We ran r2SCAN+rVV10 on Ge on S's site in 3R-MoS2 (space group R3m) (on the 3a site with 3 Mo neighbours at a mean 2.40 Å) (remark: this charge state isn't settled) and found that its QTAIM charge of the Ge atom with the defect in the 0 charge state is 0.09 e. We ran RPBE//r2SCAN+rVV10 on the reaction O(surface) + Cl2(g) → 2 Cl(surface) + 1/2 O2(g) on initially clean α-Al2O3(0001) after 1:2 replacement of oxygen by chlorine (5.1 O nm⁻² replaced) (periodic surface cell, 1.37 nm² in area) (remark: not checked against measurements; a rebuilt layer, which a real surface needn't reach) and found that its mean ΔE_rxn from zero up to this coverage is -0.15 eV. When wurtzite GaN with Ca on 4.17% of the cation sites and Si on 4.17% of the cation sites (stress-free, one quasi-random Ga44Ca2Si2N48 cell, single domain) is calculated with LDA (remark: not checked against measurements), the 33 component of the piezoelectric stress tensor e is 0.84 C m⁻², the 31 component of the piezoelectric stress tensor e is -0.46 C m⁻², the 15 component of the piezoelectric stress tensor e is -0.34 C m⁻² and the piezoelectric modulus e31,f of a laterally clamped film is -0.69 C m⁻². When an In atom (bonded to 3 C, and to 2 N and Al of the surface) of intact adsorbed InMe3 on clean AlN(10-10) slab (1.08 nm⁻² coverage) is calculated with r2SCAN ΔSCF on r2SCAN+rVV10 geometries (remark: its lab check passed, but had no case like this; partly dissociated, with a bond stretched by over 18%; its calibration, in a metal, may not carry over; at best metastable, as a reacted form is lower), the In 3d5/2 binding energy (referenced to the vacuum level of the adsorbate-free surface, calibrated to one measured line) is 450.02 eV. We ran PBEsol on rescaled r2SCAN geometries on the V_Al–F complex in Al2Pt (space group Fm-3m, cubic) (remark: not checked against measurements; a lower, broken-up form of the interstitial isn't counted) and found that its log₁₀ cv for 50% F trapping at 100 °C (cv in vacancies per host atom) is -16.1, its log₁₀ cv for 50% F trapping at 400 °C (cv in vacancies per host atom) is -9.1 and its log₁₀ cv for 50% F trapping at 800 °C (cv in vacancies per host atom) is -5.8. When TiO2 in the brookite structure with substitution of 2 Si for Ti per 8 f.u. (single SQS, relaxed to zero stress) is calculated with LDA (remark: the same calculation in r2SCAN+rVV10 missed its lab check; these methods wrongly put other TiO2 phases below rutile; the brookite cell's phonons weren't tested), the relative energy (rutile = 0) is -43.7 meV per formula unit. When B migration by the interstitial mechanism in zinc-blende GaP (space group F-43m) (path: the lowest for long-range travel, charge +1) is calculated with r²SCAN (remark: not checked against measurements), the migration energy is 0.88 eV, the activation volume for migration (positive when the barrier increases with pressure) is -4.6 Å3, the biaxial strain sensitivity of the activation energy for migration, (001) plane, tension positive, signed minimum over orientations is 3 meV/%, the biaxial strain sensitivity of the activation energy for migration, (001) plane, tension positive, signed maximum over orientations is 82 meV/%, the min. dE_m/dε over orientations (uniaxial stress ∥ [110], tensile ε > 0) is 1 meV/% and the maximum strain derivative of the migration barrier over orientations, uniaxial stress along [110] (tensile strain positive) is 61 meV/%. When the recoil ejection of SiH from the surface of Si(111) surface with every top-layer atom capped by a single H (center-of-mass impulse on SiH along the outward normal, with its Si atom 1.50 Å below the highest atom and 3 Si-Si bonds to the substrate, cell area 1.15 nm², T = 0 K) is calculated with RPBE on r2SCAN geometries (remark: the same calculation in r2SCAN missed its lab check on differences between elements' cohesive energies), the ΔE for removal of neutral SiH to infinity (all atoms frozen) is 6.10 eV. When the gas-phase reaction Ti(hmds)(OMe)3 → Ti(OMe)3 + hmds (hmds: bis(trimethylsilyl)amido) is calculated with PBE0-D3(BJ), the r(Ti-N), leaving ligand, reactant geometry is 1.912 Å, the total Wiberg-Mayer bond order to the leaving ligand is 0.91, the relaxed force constant (1/compliance constant) of the scissile bond is 272 N/m, the Bader charge of the leaving ligand in the reactant is -0.53 e and the ΔE_elec for dissociation into unrelaxed fragments is 444 kJ mol⁻¹. We ran rev-vdW-DF2 on the reaction Ru(dmpd)2* + O* → Ru(CH3C(CH)CHC(CH2)CH3)(dmpd)* + OH* on Ru(10-15) (dmpd: 2,4-dimethylpentadienyl) (remark: a much lower path may exist) and found that its d(C–H) at the transition state for the bond being cleaved is 1.35 Å, its transition-state H–O distance for the bond being formed is 1.37 Å, its TS imaginary mode frequency with a frozen slab (absolute value) is 1314 1/cm, its q_Bader(ads) at the TS is -1.42 e and its zero-point energy correction to the forward activation energy is -0.12 eV. When Hf0.5Zr0.5O2 (Pbcn, No. 60) with Sn substituting on 6.25% of the cation sites plus uncompensated vacancies on 1.56% of the O sublattice (zero pressure, one Hf15Zr15Sn2O63 SQS) is calculated with HSE06 on r2SCAN+rVV10 geometries (remark: not checked against measurements), the highest occupied level relative to that of the polar Pca2_1 phase, aligned at the anions is -0.35 eV and the conduction band minimum relative to that of the polar Pca21 phase (aligned at the anions) is 0.18 eV. We ran r2SCAN on r2SCAN+rVV10 geometries on intact adsorbed MoO2Cl2 on amorphous InGaZnO4 surface at a coverage of 6.9 OH per nm² (0.86 nm⁻² coverage) (remark: one small patch, and a learned potential made the glass; the surface is metastable, as it has a lower form; partly dissociated, with a bond stretched by over 18%; at best metastable, as a reacted form is lower; a bond of the surface opens) and found that its adsorbate-induced vacuum level shift relative to the adsorbate-free surface is 0.31 eV.